Computed values

Q: What does a calculation of effective masses (r2SCAN on HSE06's structure, without spin-orbit coupling) give for K2BaSbH (P4/mmm, no. 123)?
A: The hole mass in the lightest direction is 0.26 mₑ, the hole mass in the heaviest direction is 4.44 mₑ, the holes' distance to the next band at their edge is 0.00 eV, the electrons' least distance to the next band, among the states near their edge is 0.00 eV and the holes' least distance to the next band, among the states near their edge is 0.00 eV.

Q: What does a calculation of effective masses (r2SCAN on HSE06's structure, without spin-orbit coupling) give for Hg2P3Cl (C2/c, no. 15)?
A: The hole mass in the lightest direction is 0.43 mₑ, the hole mass in the heaviest direction is 0.82 mₑ, the holes' distance to the next band at their edge is 0.54 eV, the electrons' least distance to the next band, among the states near their edge is 0.75 eV, the holes' least distance to the next band, among the states near their edge is 0.27 eV and the mean mass of the heavier carrier in r2SCAN is 0.60 mₑ.

Task: estimate the a calculation of effective masses (r2SCAN on HSE06's structure, without spin-orbit coupling) result for Zn2TiO4 (dizinc titanate) (Imma, no. 74).
Answer: hole mass in the lightest direction 0.95 mₑ, hole mass in the heaviest direction 4.60 mₑ, holes' distance to the next band at their edge 0.17 eV, electrons' least distance to the next band, among the states near their edge 0.71 eV and holes' least distance to the next band, among the states near their edge 0.11 eV

Q: What does a calculation of effective masses (r2SCAN on HSE06's structure, without spin-orbit coupling) give for SrCdSnO4 (P2/m)?
A: The hole mass in the lightest direction is 1.96 mₑ, the hole mass in the heaviest direction is 10.48 mₑ, the holes' distance to the next band at their edge is 0.31 eV, the electrons' least distance to the next band, among the states near their edge is 1.92 eV and the holes' least distance to the next band, among the states near their edge is 0.03 eV.

Q: What does r2SCAN give for K2ZrMoN4 (I-4)?
A: The hole mass in the lightest direction is 1.19 mₑ, the hole mass in the heaviest direction is 2.57 mₑ, the density-of-states mass of the holes is 2.66 mₑ, the holes' distance to the next band at their edge is 0.00 eV, the holes' least distance to the next band, among the states near their edge is 0.00 eV and the distance from the holes' edge to the other spin's is 0.00 eV.

Task: estimate the r2SCAN result for KTlSe2 (I-42d).
Answer: hole mass in the lightest direction 0.38 mₑ, hole mass in the heaviest direction 1.21 mₑ, density-of-states mass of the holes 0.76 mₑ, holes' distance to the next band at their edge 0.76 eV, holes' least distance to the next band, among the states near their edge 0.68 eV and distance from the holes' edge to the other spin's 0.00 eV

Q: What does a calculation of effective masses (r2SCAN on HSE06's structure, without spin-orbit coupling) give for ZnGa2GeN4 (P-42m, no. 111)?
A: The hole mass in the lightest direction is 0.44 mₑ, the hole mass in the heaviest direction is 1.10 mₑ, the holes' distance to the next band at their edge is 0.26 eV, the electrons' least distance to the next band, among the states near their edge is 1.70 eV and the holes' least distance to the next band, among the states near their edge is 0.18 eV.

Task: estimate the a calculation of effective masses (r2SCAN on HSE06's structure, without spin-orbit coupling) result for SnWO4 (stannous tungstate) (I4_1/a, no. 88).
Answer: hole mass in the lightest direction 0.99 mₑ, hole mass in the heaviest direction 2.76 mₑ, holes' distance to the next band at their edge 0.73 eV, electrons' least distance to the next band, among the states near their edge 0.38 eV and holes' least distance to the next band, among the states near their edge 0.29 eV

Task: estimate the a calculation of effective masses (r2SCAN on HSE06's structure, without spin-orbit coupling) result for K2MgTa2O7 (R-3m, no. 166).
Answer: hole mass in the lightest direction 2.17 mₑ, holes' distance to the next band at their edge 0.30 eV, electrons' least distance to the next band, among the states near their edge 1.43 eV and holes' least distance to the next band, among the states near their edge 0.13 eV

Q: What does a calculation of effective masses (r2SCAN on HSE06's structure, without spin-orbit coupling) give for GaSbO4 (gallium antimonate) (P2/c, no. 13)?
A: The hole mass in the lightest direction is 1.76 mₑ, the hole mass in the heaviest direction is 12.16 mₑ, the holes' distance to the next band at their edge is 0.39 eV, the least vertical distance from the electrons' band to the next, near its edge, in r2SCAN is 3.73 eV and the holes' least distance to the next band, among the states near their edge is 0.10 eV.

Task: estimate the a calculation of effective masses (r2SCAN on HSE06's structure, without spin-orbit coupling) result for beta-magnesium diphosphate.
Answer: hole mass in the lightest direction 1.70 mₑ, hole mass in the heaviest direction 10.7 mₑ, holes' distance to the next band at their edge 0.29 eV, electrons' least distance to the next band, among the states near their edge 3.30 eV and holes' least distance to the next band, among the states near their edge 0.18 eV

Q: What does a calculation of effective masses (r2SCAN on HSE06's structure, without spin-orbit coupling) give for Cu2HgSiS4 (Pmn2_1, no. 31)?
A: The hole mass in the lightest direction is 0.61 mₑ, the hole mass in the heaviest direction is 2.82 mₑ, the holes' distance to the next band at their edge is 0.11 eV, the electrons' least distance to the next band, among the states near their edge is 0.50 eV, the holes' least distance to the next band, among the states near their edge is 0.05 eV and the mean mass of the heavier carrier in r2SCAN is 1.21 mₑ.

Task: estimate the a calculation of effective masses (r2SCAN on HSE06's structure, without spin-orbit coupling) result for Ga2AlN3 (Cmc2_1, no. 36).
Answer: hole mass in the lightest direction 1.18 mₑ, hole mass in the heaviest direction 2.03 mₑ, holes' distance to the next band at their edge 0.02 eV, least vertical distance from the electrons' band to the next, near its edge, in r2SCAN 2.27 eV and holes' least distance to the next band, among the states near their edge 0.00 eV

Q: What does a calculation of effective masses (r2SCAN on HSE06's structure, without spin-orbit coupling) give for BaCuSbSe3 (P2_1/m, no. 11)?
A: The hole mass in the lightest direction is 0.51 mₑ, the holes' distance to the next band at their edge is 0.32 eV, the electrons' least distance to the next band, among the states near their edge is 0.45 eV, the holes' least distance to the next band, among the states near their edge is 0.13 eV and the mean mass of the heavier carrier in r2SCAN is 1.50 mₑ.

Q: What does a calculation of effective masses (r2SCAN on HSE06's structure, without spin-orbit coupling) give for RbTlH2S2 (I4/m, no. 87)?
A: The hole mass in the lightest direction is 1.08 mₑ, the hole mass in the heaviest direction is 2.23 mₑ, the holes' distance to the next band at their edge is 0.08 eV, the electrons' least distance to the next band, among the states near their edge is 0.62 eV and the holes' least distance to the next band, among the states near their edge is 0.04 eV.

Q: What does a calculation of effective masses (r2SCAN on HSE06's structure, without spin-orbit coupling) give for Mg3P2 (trimagnesium diphosphide) (P-3m1, no. 164)?
A: The hole mass in the lightest direction is 0.17 mₑ, the hole mass in the heaviest direction is 1.56 mₑ, the holes' distance to the next band at their edge is 0.55 eV, the electrons' least distance to the next band, among the states near their edge is 3.00 eV and the holes' least distance to the next band, among the states near their edge is 0.46 eV.

Q: What does a calculation of effective masses (r2SCAN on HSE06's structure, without spin-orbit coupling) give for K2BeZnP2 (Pmmn, no. 59)?
A: The hole mass in the lightest direction is 0.16 mₑ, the hole mass in the heaviest direction is 13.45 mₑ, the holes' distance to the next band at their edge is 0.08 eV, the electrons' least distance to the next band, among the states near their edge is 0.00 eV, the holes' least distance to the next band, among the states near their edge is 0.00 eV and the mean mass of the heavier carrier in r2SCAN is 0.54 mₑ.

Task: estimate the a calculation of effective masses (r2SCAN on HSE06's structure, without spin-orbit coupling) result for cristobalite-type BAsO4 (I-4).
Answer: hole mass in the lightest direction 2.59 mₑ, hole mass in the heaviest direction 3.56 mₑ, holes' distance to the next band at their edge 0.30 eV, least vertical distance from the electrons' band to the next, near its edge, in r2SCAN 3.00 eV and holes' least distance to the next band, among the states near their edge 0.00 eV

Q: What does a calculation of effective masses (r2SCAN on HSE06+D3's structure, without spin-orbit coupling) give for CuSH (P-3m1)?
A: The hole mass in the lightest direction is 0.52 mₑ, the hole mass in the heaviest direction is 4.40 mₑ, the holes' distance to the next band at their edge is 0.00 eV, the electrons' least distance to the next band, among the states near their edge is 1.32 eV, the holes' least distance to the next band, among the states near their edge is 0.00 eV and the distance from the electrons' edge to the other spin's is 0.00 eV.

Task: estimate the a calculation of effective masses (r2SCAN on HSE06's structure, without spin-orbit coupling) result for InGaO3 (R3m, no. 160).
Answer: hole mass in the lightest direction 1.65 mₑ, hole mass in the heaviest direction 2.71 mₑ, holes' distance to the next band at their edge 0.50 eV, electrons' least distance to the next band, among the states near their edge 4.02 eV and holes' least distance to the next band, among the states near their edge 0.20 eV

Q: What does a calculation of effective masses (r2SCAN on HSE06's structure, without spin-orbit coupling) give for Pb2AlSbO6 (R3m)?
A: The hole mass in the lightest direction is 0.73 mₑ, the hole mass in the heaviest direction is 0.75 mₑ, the holes' distance to the next band at their edge is 0.26 eV, the electrons' least distance to the next band, among the states near their edge is 4.59 eV and the holes' least distance to the next band, among the states near their edge is 0.17 eV.

Task: estimate the a calculation of effective masses (r2SCAN on HSE06's structure, without spin-orbit coupling) result for chalcopyrite zinc silicon diphosphide.
Answer: hole mass in the lightest direction 0.41 mₑ, hole mass in the heaviest direction 0.50 mₑ, holes' distance to the next band at their edge 0.15 eV, electrons' least distance to the next band, among the states near their edge 0.40 eV, holes' least distance to the next band, among the states near their edge 0.08 eV and mean mass of the heavier carrier in r2SCAN 0.47 mₑ
When it is measured, the hole mass is 0.4 m_e.

Task: estimate the a calculation of effective masses (r2SCAN on HSE06's structure, without spin-orbit coupling) result for InSbO4 (indium antimonate) (Cmmm, no. 65).
Answer: hole mass in the lightest direction 1.24 mₑ, hole mass in the heaviest direction 2.29 mₑ, holes' distance to the next band at their edge 0.53 eV, least vertical distance from the electrons' band to the next, near its edge, in r2SCAN 3.90 eV and holes' least distance to the next band, among the states near their edge 0.42 eV

Task: estimate the r2SCAN+D4 result for HfNBr (hafnium nitride bromide) (Pmmn, no. 59).
Answer: hole mass in the lightest direction 0.36 mₑ, holes' distance to the next band at their edge 0.65 eV, ratio of the heaviest to the lightest electron mass within the layers 1.2 and electron mass in the lightest direction within the layers 0.32 mₑ

Task: estimate the a calculation of effective masses (r2SCAN on HSE06+D3's structure, without spin-orbit coupling) result for SnGeI4 (P21).
Answer: hole mass in the lightest direction 0.17 mₑ, hole mass in the heaviest direction 1.58 mₑ, holes' distance to the next band at their edge 0.14 eV, electrons' least distance to the next band, among the states near their edge 0.00 eV, holes' least distance to the next band, among the states near their edge 0.00 eV and distance from the electrons' edge to the other spin's 0.00 eV

Task: estimate the a calculation of effective masses (r2SCAN on HSE06's structure, without spin-orbit coupling) result for ordered PbZr0.5Ti0.5O3 (I4mm, no. 107).
Answer: hole mass in the lightest direction 0.47 mₑ, hole mass in the heaviest direction 1.11 mₑ, holes' distance to the next band at their edge 0.73 eV, electrons' least distance to the next band, among the states near their edge 0.15 eV and holes' least distance to the next band, among the states near their edge 0.56 eV

Task: estimate the a calculation of effective masses (r2SCAN on HSE06+D3's structure, without spin-orbit coupling) result for TlOCl (thallium(III) oxychloride) (Pmmn, no. 59).
Answer: hole mass in the lightest direction 0.96 mₑ, hole mass in the heaviest direction 18.71 mₑ, holes' distance to the next band at their edge 0.00 eV, electrons' least distance to the next band, among the states near their edge 2.42 eV and holes' least distance to the next band, among the states near their edge 0.00 eV

Task: estimate the a calculation of effective masses (r2SCAN on HSE06's structure, without spin-orbit coupling) result for CuScS2 (P3m1, no. 156).
Answer: hole mass in the lightest direction 0.79 mₑ, hole mass in the heaviest direction 1.19 mₑ, holes' distance to the next band at their edge 0.00 eV, electrons' least distance to the next band, among the states near their edge 1.44 eV, holes' least distance to the next band, among the states near their edge 0.00 eV and distance from the electrons' edge to the other spin's 0.00 eV

Task: estimate the a calculation of effective masses (r2SCAN on HSE06's structure, without spin-orbit coupling) result for ordered ZnSe0.5S0.5 (Cmmm, no. 65).
Answer: hole mass in the lightest direction 0.806 mₑ, hole mass in the heaviest direction 1.617 mₑ and holes' distance to the next band at their edge 0.03 eV

Q: What does a calculation of effective masses (r2SCAN on HSE06's structure, without spin-orbit coupling) give for LiGe2N3 (Cmc2_1, no. 36)?
A: The hole mass in the lightest direction is 1.19 mₑ, the hole mass in the heaviest direction is 5.55 mₑ, the holes' distance to the next band at their edge is 0.06 eV, the least vertical distance from the electrons' band to the next, near its edge, in r2SCAN is 1.84 eV and the holes' least distance to the next band, among the states near their edge is 0.00 eV.

Q: What does a calculation of effective masses (r2SCAN on HSE06's structure, without spin-orbit coupling) give for ordered chalcopyrite zinc tin diphosphide?
A: The hole mass in the lightest direction is 0.42 mₑ, the hole mass in the heaviest direction is 0.43 mₑ, the holes' distance to the next band at their edge is 0.01 eV, the electrons' least distance to the next band, among the states near their edge is 0.36 eV, the holes' least distance to the next band, among the states near their edge is 0.00 eV and the mean mass of the heavier carrier in r2SCAN is 0.42 mₑ.

Task: estimate the a calculation of effective masses (r2SCAN on HSE06's structure, without spin-orbit coupling) result for KLi6BiO6 (R-3m, no. 166).
Answer: hole mass in the lightest direction 1.35 mₑ, hole mass in the heaviest direction 1.82 mₑ, holes' distance to the next band at their edge 0.39 eV, electrons' least distance to the next band, among the states near their edge 4.26 eV and holes' least distance to the next band, among the states near their edge 0.05 eV